First-principles data

## electron-impact fragmentation of AlF$_{2}$Cl gas into the cation AlF$_{2}$⁺ and the atomic anion Cl⁻
r²SCAN-D4//ωB97X-D3(BJ) results
remark: not checked against measurements
thermodynamic energy threshold E$_{thr}$ at 0 K: 10.13 eV

## zinc blende ZnO doped with 25% Ca on the cation sites, unstressed, disorder represented by a single Zn$_{36}$Ca$_{12}$O$_{48}$ quasirandom cell
HSE06 on r²SCAN+rVV10 geometries results
remark: this method missed its lab check
calculated electronic band gap (counting any defect levels): 3.08 eV

## α-cristobalite SiO2(101) with 4.9 single silanols per nm², reaction O-SiH(NMe2)2* + H2O + H2O → O-SiH(NMe2)(OH)* + HNMe2 + H2O (co-reactant's ligand exchange; following O-H* + SiH(NMe2)3 → O-SiH(NMe2)2* + HNMe2; the grafted Si is bonded to one O of the surface), 1.63 nm² cell
r²SCAN+rVV10 results
Bader charge of the reacting Si atom at the transition state: 3.11 e
Bader charge of the reacting N atom at the transition state: -1.37 e

## Langmuir–Hinshelwood reaction NH$_{3}$* + Cl* → NH$_{2}$* + HCl* on the Si termination of PtSi(011) (axis convention b < a < c)
RPBE//rev-vdW-DF2 results
remark: not checked against measurements
ΔE$_{rxn}$ (species adsorbed separately): 1.28 eV

## bare TiN(100) slab, reaction Ru(tmm)(CO)3 → Ru(tmm)(CO)2* + CO* (Ru(tmm)(CO)3 = tricarbonyl(trimethylenemethane)ruthenium) at a full inhibitor layer of butyltrihydroxysilane (bound by Si(nBu)(OH)3 → SiC4H11O3* + ½ H2; 5.6 per nm²), surface cell area 1.78 nm², p = 10 Pa
transition-state theory on r²SCAN+rVV10 results
remark: not checked against measurements; a surface atom is drawn up, over an unknown barrier; from a constrained structure, not a true saddle; its electronic state is in doubt; with estimated vibrations
log10 of the first-order pre-exponential factor for reaction of the adsorbed species in s⁻¹ at 250 °C: 11.3
log10 of the rate constant from the adsorbed state in s⁻¹ at 250 °C: -82.8

## gaseous CuCl(NH2), name: amidochlorocopper
CCSD(T)//ωB97X-D3(BJ) results
remark: not checked against measurements; lacks the spin-orbit correction
vertical IE: 9.92 eV

## single Sb atom on defective monolayer h-BN (free-standing, single N vacancy), at its adsorption site for approach from above
r²SCAN+rVV10 results
q$_{Bader}$(Sb): 0.16 e
local magnetic moment on the Sb atom from Hirshfeld partitioning: 0.00 μB
total spin moment M$_{tot}$: 0 μB
shortest Sb-B distance: 2.22 angstrom

## alpha-Al$_{2}$O$_{3}$ (R$\bar{3}$c, No. 167), point defect Ge$_\text{Al}$, lowest-energy configuration for each charge state
HSE06 results
remark: not checked against measurements
hydrostatic strain-induced shift in formation energy for charge state q = -1 at ΔV/V = -1.5%, with E$_{F}$ at the valence band maximum: 301 meV
hydrostatic strain-induced shift in formation energy for charge state q = -1 at ΔV/V = +1.5%, with E$_{F}$ at the valence band maximum: -297 meV
change in defect formation energy at -2% biaxial strain in the (001) plane for charge state -1, with the Fermi level at the VBM: 726 meV
change in defect formation energy at +2% biaxial strain in the (001) plane for charge state -1, with the Fermi level at the VBM: -933 meV
ΔE$_{f}$ (q = -1, E$_{F}$ = E$_{VBM}$) at -1% strain under uniaxial stress along [100]: 122 meV
ΔE$_{f}$ (q = -1, E$_{F}$ = E$_{VBM}$) at +1% strain under uniaxial stress along [100]: -170 meV

## freestanding (001)-oriented monoclinic HfO$_{2}$ (P21/c) thin film with a thickness of 8 cation layers, bare surfaces
r²SCAN on r²SCAN+rVV10 geometries results
remark: not checked against measurements
γ$_{surf}$ (mean of both faces): 1.77 J/m^2
E − E(bulk monoclinic P21/c): 364.7 meV per cation
absolute value of the vacuum-level discontinuity across the film: 0.01 eV

## amorphous hydrogenated silicon carbide (a-SiC:H) containing 42 at.% hydrogen (Si$_{40}$C$_{44}$H$_{60}$ model), reaction Si-CH3 + HCl → Si-Cl + CH4 of one molecule with one Si-CH3 bond, at one 1.89 Å bond picked for a low product, with the attacked Si bonded to 4 C, and the leaving C to 3 H and 1 Si at angles of 104°, 109° and 122° to the bond
r²SCAN+rVV10 results
remark: barely checked against measurements; the glass is a bond-switching model; probably about 0.2 eV too low, to judge by coupled cluster on molecules; the highest of 2 saddles
saddle-point energy (isolated molecule + pristine glass taken as zero): 1.32 eV
E$_{TS}$ − E(lowest state of the molecule beside the bond): 1.66 eV

## SF4 adsorbed on bare anatase TiO2(101), coverage 0.86 per nm², reacted: split into SF3 (on O) and F (on Ti), 1 S-F bond opened
RPBE-D3//r²SCAN+rVV10 results
remark: not checked against measurements
reactive adsorption energy relative to the gas-phase molecule (negative = exothermic): -0.68 eV

## amorphous In-Ga-Zn oxide (In:Ga:Zn = 4:1:1), O atom (bonded to 4 In; 2.74 Å from the defect) at an O vacancy holding one H (charge -1; as H on metal; the missing O was bonded to 4 In; nearest metals In at 1.8 Å, In at 2.0 Å, In at 2.6 Å, In at 2.8 Å and In at 3.4 Å)
LAK on r²SCAN geometries results
remark: such values missed their lab check; a learned potential made the glass; it may ionize in a larger cell; metals trap two of the electrons, and in HSE06 such forms are almost never as stable as charge +1
oxygen-17 quadrupolar coupling C_Q: -3.30 MHz

## GaAs (F-43m) with Sn on 6.25% of the Ga sites (1.4×10²¹ cm⁻³), periodic array of neutral dopants, at the undoped r2SCAN lattice, no spin-orbit coupling
TASK on r²SCAN geometries results
remark: not checked against measurements
ΔE$_{V}$ on doping (host-core aligned): -0.056 eV
spectral weight retained by the valence band edge: 99 %
Sn character of the VBM: 1.6 %
host-core-aligned shift of the conduction band minimum (CBM) with doping: -0.149 eV
fraction of spectral weight preserved at the conduction band edge: 93 %
CBM weight on Sn: 6.7 %

## a free-standing (111) film of 3 cation layers cut from polar orthorhombic (Pca21) Hf0.5Zr0.5O2, polar axis c, Hf and Zr in alternate planes, in-plane lattice relaxed, with areas as cut, bare
one-shot HSE06 on r²SCAN+rVV10 orbitals and geometries results
remark: not checked against measurements
ΔE$_{bulk}$ of the parent phase relative to the m-phase (P21/c): 66.1 meV per cation

## splitting of the silicon–nitrogen bond of Si(NH$_{2}$)$_{2}$-NH in the Si(NH$_{2}$)$_{2}$NH(SiH$_{2}$NH)$_{2}$ ring, a molecular model of silicon nitride, on reaction with H$_{3}$PO$_{4}$ in water, explicit solvation by 3 further H2O, 1 mol dm⁻³ etchant, by an associative mechanism
PBE0-D3(BJ)/SMD//B3LYP-D4 results
remark: this method missed its lab check; in ωB97M-V/SMD it lies below a neighboring minimum, so is no barrier from that side
G$_{rel}$ of the 2nd TS (H transfer, 25 °C, reference: reactants at infinite separation): -29.4 kJ mol⁻¹

## Ru(EtCp)2 adsorbed on bare Ge(100), with buckled dimers (p(2×2)), molecularly adsorbed at 0.78 per nm²
r²SCAN+rVV10 results
net atoms-in-molecules (Bader) charge on the adsorbate: 0.33 e
adsorption-induced change in vacuum level, ΔE$_{vac}$: -1.58 eV

## a-In–Ga–Zn–O with cation ratio In:Ga:Zn = 1:1:4, Zn atom (bonded to 4 O; 2.97 Å from the defect) at interstitial H (charge -1; as H on metal; nearest metals Zn at 1.6 Å, Zn at 1.8 Å, In at 2.9 Å, Zn at 3.0 Å and In at 3.3 Å)
HSE06 on r²SCAN geometries results
remark: such values missed their lab check; a learned potential made the glass; usually not the lowest form at this charge
⁶⁷Zn quadrupole coupling constant (C_Q): 24.3 MHz

## strained Si(001)-2x1:Cl (−3.0% in-plane, negative for compression), reaction H2(g) + Cl* → H* + HCl(g) (exchange with a surface group; the two bonds swap partners) at a surface Si atom, in-plane supercell area 2.22 nm²
ωB97M-V//r²SCAN+rVV10 with a CCSD(T) cluster correction results
remark: not checked against measurements
activation energy from the adsorbed state: 2.43 eV
E$_{TS}$ relative to separated reactants: 2.39 eV
E$_{b}$,rev referenced to the adsorbed products: 1.87 eV

## aqueous [MoO3(O2)]²⁻, roughly trigonal bipyramidal, singlet, ligand bound by 2 O; ligand, in any protonation state: peroxide
ωB97M-V/SMD//B3LYP-D4 with no outer waters results
E$_{HOMO}$: -8.901 eV
ε$_{LUMO}$ (orbital may be diffuse): 1.093 eV
continuum solvation energy: -907.0 kJ mol⁻¹
dipole moment about the center of mass: 0.52 D

## pair of neutral Ne and Cd atoms in vacuum, lowest electronic state identified
scalar-relativistic r²SCAN results
highest occupied one-electron energy level at an internuclear separation of 0.2 Å: -5.65 eV
highest occupied one-electron energy level at an internuclear separation of 0.25 Å: -5.47 eV
highest occupied one-electron energy level at an internuclear separation of 0.3 Å: -5.38 eV
highest occupied one-electron energy level at an internuclear separation of 0.35 Å: -5.29 eV
highest occupied one-electron energy level at an internuclear separation of 0.4 Å: -4.76 eV
highest occupied one-electron energy level at an internuclear separation of 0.45 Å: -4.79 eV

## Al-terminated RuAl(100) slab with Ta substituted at one Al site 5.8 Å below the surface
r²SCAN+rVV10 on rescaled rev-vdW-DF2 geometries results
remark: the same calculation in rev-vdW-DF2 missed its lab check on pure metals
formation energy of substitutional Ta on the Al site (referenced to the elemental solids): -0.57 eV

## CoCl2(10-14), reaction Co* + Cl* + H(Me2amd)(g) → Co(Me2amd)* + HCl(g) (Me2amd = N,N'-dimethylacetamidinate) at a top Co atom (originally bonded to 5 Cl), 1.49 nm² cell
HSE06-D3(BJ)//r²SCAN+rVV10 results
remark: not checked against measurements; another spin state is close in energy
reaction energy of the ligand uptake step: 0.27 eV

## the reaction SiI2OCH3* → SiIOCH3* + I* on Si-terminated TaSi2(10-12)
harmonic transition-state theory on rev-vdW-DF2 results
remark: this method missed its lab check on barriers; a pose with a barely broken bond is lower; the surface itself rearranges
lg(k$_{rev}$/s⁻¹) at 300 °C, site-normalised, unit coverages: 6.7

## reactant complex of the gas-phase reaction Hf(CH3O)3Cp + Si(O)(OSiH3)2 → Hf(OSi(OSiH3)2(cyclo[CHCHCHCHCH]))(CH3O)3, singlet; second reactant: a molecular model of a silanone, which is an Si=O; surface modeled: silica
ωB97X-D3(BJ) results
entropy relative to the separated reactants at 298 K and 1 bar: -221.6 J/(mol K)
Hf–O bond length (additional bond between the reactants): 2.23 angstrom
Hf–O Mayer BO (additional inter-reactant bond): 0.38
Σq_Hirshfeld (atoms of reactant 1): 0.39 e

## gas-phase dissociation RhCp(NH3)⁻ (rearranged) → Rh(NH3)⁻ + Cp
ωB97M-V//ωB97X-D3(BJ) results
remark: not checked against measurements; the ion is at best metastable; a dipole-bound anion wouldn't show in this basis
0 K dissociation energy: 3.23 eV

## the reactant complex of the gas-phase ligand exchange PtF6 + AlH(CH3)2 → PtHF5 + Al(CH3)2F, triplet
PBE0-D3(BJ)//ωB97X-D3(BJ) results
remark: not checked against measurements; strong spin-orbit coupling is left out
H − H(separated reactants) at 298 K: -463.5 kJ mol⁻¹

## gallium nitride (GaN), H$_\text{i}$–Vac$_\text{N}$ center, charge 0, atom: Ga with 3 N at 1.97 to 2.06 Å and 1 Ga at 2.70 Å, 1.8 Å from the defect
PBEsol ΔSCF on r²SCAN geometries results
remark: such values missed their lab check, which had only other elements
Ga 2p binding energy shift with respect to the pristine bulk: -0.36 eV

## clean Mo(110), reaction SiPh(OMe)3 → SiPh(OMe)2* + OMe* (SiPh(OMe)3 = trimethoxy(phenyl)silane), in-plane cell area 1.12 nm²
r²SCAN+rVV10 results
remark: this method missed its lab check on barriers; crowded by its periodic images
activation barrier from the adsorbed state: 0.51 eV
E$_{TS}$ relative to the separated reactants: -3.98 eV

## Al (Fm-3m), (354) surface, unreconstructed, vicinal to (111)
r²SCAN+rVV10 on rescaled PBEsol geometries results
remark: not checked against measurements
γ$_{surf}$: 1.22 J/m^2
observed: Al (Fm-3m): mean surface energy 0.98 J/m² (crystal-vapor)

## bare Si(100), with buckled dimers (p(2×2)) versus amorphous Si2N2O with 1.7 NH2, 3.4 OH and 3.4 NH per nm², initial uptake of BCl3 with no inhibitor, precursor supplied at 10 Pa
transition-state theory on optB88-vdW//r²SCAN+rVV10 (no better than guessing on published processes) results
remark: r2SCAN+rVV10 missed its lab check on sticking probabilities; first steps on ideal surfaces, not a film's selectivity; one patch of a glass that a learned potential made; the limits are for a further step that takes 1 s or no time; the slab has a lower form; this approach missed its lab check on selectivity; uptake on bare Si may be too high
decadic logarithm of the rate of uptake on adsorbate-free Si normalised to that on Si$_{2}$N$_{2}$O (lower bound, 500 °C): -1.6
decadic logarithm of the rate of uptake on adsorbate-free Si normalised to that on Si$_{2}$N$_{2}$O (lower bound, 600 °C): -3.0
upper bound of log₁₀ of the uptake rate on bare silicon relative to Si$_{2}$N$_{2}$O at 500 °C: 0.1
upper bound of log₁₀ of the uptake rate on bare silicon relative to Si$_{2}$N$_{2}$O at 600 °C: 0.3

## amorphous In-Ga-Zn oxide (In:Ga:Zn = 5:1:3), In atom (bonded to 5 O; 3.92 Å from the defect) at interstitial H (charge -1; as H on metal; nearest metals In at 2.0 Å, In at 2.1 Å, In at 2.3 Å, Zn at 2.8 Å and Ga at 3.4 Å)
LAK on r²SCAN geometries results
remark: such values missed their lab check, which had only other elements; a learned potential made the glass; usually not the lowest form at this charge
indium-115 quadrupolar coupling C_Q: -208 MHz

## gas-phase reaction HfCpCl3 + C6H5OH → Hf(OC6H5)CpCl2 + HCl, second reactant: a molecular model of a phenolic hydroxyl; surface modeled: an oxidised carbon mask, or a resist
ωB97X-D3(BJ) results
length of the newly formed Hf–O bond in the first product: 1.93 angstrom
Hf-O Mayer BO (bond formed, product 1): 1.05
Hirshfeld stockholder charge on the first product's hafnium atom: 0.62 e
length of the new hydrogen–chlorine bond in the second reaction product: 1.28 angstrom
Mayer bond order of the new H-Cl bond in the second product: 0.99